Q: What does r2SCAN give for Mg₃Zn₄O₇ [#160] ((0001) biaxial strain, ε = +2%)?
A: The lattice constant a is 3.290 Å, the lattice constant c is 54.29 Å, the density is 4.371 g/cm³, the mean distance to the nearest neighbour is 1.980 Å, the shortest distance from Mg to its first shell of neighbours is 1.979 Å and the longest distance from Mg to its first shell of neighbours is 1.998 Å.